First-principles data

HSE06 hybrid DFT run on Ca4MgTe3S2 (space group Imm2) (remark: doubtful: it includes the strain energy of another functional's geometry) finished: mixing enthalpy with respect to Immm Ca4MgS5 and Immm Ca4MgTe5 = 58.01 meV per atom